the (11-20) NbTiN2 surface in P-6m2, #187 (thickness t = 5.8 Å) was studied in r2SCAN (remark: doubtful: it includes the strain energy of another functional's geometry), where its surface energy γ equals 2.82 J/m^2.

Within MACE-MPA-0 (machine-learned potential), the (10-10) wurtzite magnesium telluride surface (thickness t = 4.0 Å) is found to have a surface energy γ of 0.26 J/m^2.

the (010) ordered Al0.75In0.25N surface in Cm, #8 (thickness t = 8.0 Å) was studied in SCAN (remark: doubtful: it includes the strain energy of another functional's geometry), where its surface energy γ equals 2.01 J/m^2.

Within AM05, the (010) surface of PbSi2Ge3 in Imm2 (12.2 Å film) (remark: doubtful: it includes the strain energy of another functional's geometry) is found to have a surface energy γ of 0.95 J/m^2.

the (001) beta-platinum(II) iodide surface in P21/c, #14 (thickness t = 10.0 Å) was studied in LDA (remark: doubtful: it includes the strain energy of another functional's geometry), where its surface energy γ equals 0.62 J/m^2.

the (11-20) AuLaO2 surface in R-3m, #166 (thickness t = 3.9 Å) was studied in PBE, where its surface energy γ equals 0.54 J/m^2.

the (100) Cu2As surface in P4/nmm, #129 (thickness t = 3.8 Å) was studied in r2SCAN, where its surface energy γ equals 0.77 J/m^2.

the (110) NaCl-type magnesium selenide surface (thickness t = 7.8 Å) was studied in LDA (remark: doubtful: it includes the strain energy of another functional's geometry), where its surface energy γ equals 0.83 J/m^2.

the (110) Ga2InP3 surface in Cmc21, #36 (thickness t = 3.9 Å) was studied in PBEsol+D3 (remark: doubtful: it includes the strain energy of another functional's geometry), where its surface energy γ equals 0.75 J/m^2.

Within PBE, the (11-20) surface of LiNbO3-type ZnGeO3 in R3c (10.2 Å film) is found to have a surface energy γ of 1.03 J/m^2.

Within PBE, the (100) PdPtSi2 surface in Pmn21, #31 (thickness t = 3.6 Å) is found to have a surface energy γ of 1.14 J/m^2.

the (11-20) AlY3N4 surface in R-3m, #166 (thickness t = 5.0 Å) was studied in r2SCAN, where its surface energy γ equals 2.38 J/m^2.

Within PBE, the (11-20) Co3Ge2 surface in P-6m2, #187 (thickness t = 3.9 Å) is found to have a surface energy γ of 1.30 J/m^2.

Within SevenNet-l3i5 (machine-learned potential), the (11-20) surface of YScInN3 in P3m1 (6.7 Å film) is found to have a surface energy γ of 1.69 J/m^2.

the (001) calcium carbide surface in I4/mmm, #139 (thickness t = 15.8 Å) was studied in PBEsol, where its surface energy γ equals 0.72 J/m^2.

the (100) titanium monosilicide surface in Cmmm, #65 (thickness t = 7.3 Å) was studied in PBEsol, where its surface energy γ equals 1.73 J/m^2.

Within PET-MAD-S 1.6+D3(BJ) (machine-learned potential), the (010) HgCd5S6 surface in Cm, #8 (thickness t = 6.3 Å) is found to have a surface energy γ of 0.61 J/m^2.

the (100) ordered W0.5Mo0.5GeSi surface in Cmmm, #65 (thickness t = 7.0 Å) was studied in PET-OMAD-S (machine-learned potential), where its surface energy γ equals 1.91 J/m^2.

The (11-20) surface of Si2CGe in P3m1 (8.6 Å film) was studied in LDA (remark: doubtful: it includes the strain energy of another functional's geometry), where its surface energy γ equals 0.47 J/m^2.

the (010) InSbTe3 surface in Cc, #9 (thickness t = 16.3 Å) was studied in PET-OMat-S (machine-learned potential), where its surface energy γ equals 0.10 J/m^2.

the (001) lead sulfite surface in Pnma, #62 (thickness t = 13.5 Å) was studied in PBEsol, where its surface energy γ equals 0.25 J/m^2.

Within PBE, the (001) MnP-type nickel monosilicide surface in Pnma, #62 (thickness t = 11.0 Å) (remark: doubtful: it includes the strain energy of another functional's geometry) is found to have a surface energy γ of 1.86 J/m^2.

When TiO2 (rutile, P42/mnm) is measured, the mean surface energy is 2.2 J/m² (surface enthalpy). Within r2SCAN, the (110) surface of rutile TiO2 in P42/mnm (9.7 Å film) is found to have a surface energy γ of 0.96 J/m^2.

the (110) ordered Sc0.8In0.2N surface in C2/m, #12 (thickness t = 12.1 Å) was studied in PBE (remark: doubtful: it includes the strain energy of another functional's geometry), where its surface energy γ equals 2.42 J/m^2.

the (110) InRuZrMg surface in P4mm, #99 (thickness t = 4.6 Å) was studied in PBEsol, where its surface energy γ equals 1.38 J/m^2.

Within PET-OMat-S (machine-learned potential), the (100) CoFeB2 surface in Pmn21, #31 (thickness t = 4.5 Å) is found to have a surface energy γ of 3.00 J/m^2.

the (001) ZnMg2O3 surface in Immm, #71 (thickness t = 4.5 Å) was studied in PBEsol, where its surface energy γ equals 2.35 J/m^2.

A (001) slab of froodite (PdBi2) (thickness t = 22.4 Å) was studied in PBE, where its surface energy γ equals 0.40 J/m^2.

Within PBE, the (010) surface of Hf2ZrCN2 in Imm2 (6.8 Å film) (remark: doubtful: it includes the strain energy of another functional's geometry) is found to have a surface energy γ of 1.53 J/m^2.

the (100) orthorhombic PdTi martensite surface (thickness t = 11.5 Å) was studied in SevenNet-l3i5 (machine-learned potential), where its surface energy γ equals 1.42 J/m^2.

Within PET-MAD-S 1.6 (machine-learned potential), the (100) surface of GaAlAs2 in Pmn21 (12.2 Å film) is found to have a surface energy γ of 0.76 J/m^2.

The (110) surface of PtNiSi2 in P4mm (9.2 Å film) was studied in PBEsol, where its surface energy γ equals 0.93 J/m^2.